crystal & space group & system & method & calculated E_gap [eV] & experiment \\
\hline
tetragonal PbTiO₃ & - & - & GW (G₀W₀@PBE) & 3.2 & - \\
cubic MgAg₂Sc & #225 & - & r²SCAN & 0.0 & - \\
zincblende AlP & - & +1.5% uniaxial strain along [001], other dimensions held & GW (G₀W₀@PBE) & 2.3 & unstrained AlP (zinc blende, F-43m): band gap 2.43 eV (298 K) \\
orthorhombic ordered RbAuI₁.₅Cl₁.₅ & #42 & - & HSE06@PBE & 0.9 & - \\
ScGa3B4O12 & R32 & - & HSE06 & 5.6 & - \\
PbSiGe2 & P2 & on the lattice of SnSiGe2 & LDA & 0.0 & - \\
SrPt2As2 & P4/nmm & -2.4% biaxial strain in the (100) plane & GGA-PBEsol & 0.0 & unstrained SrPt2As2 (CaBe2Ge2 type, P4/nmm): band gap 0 eV (a metal, no gap) \\
Mg4GeSiO8 & P3m1 & - & rev-vdW-DF2 & 4.0 & - \\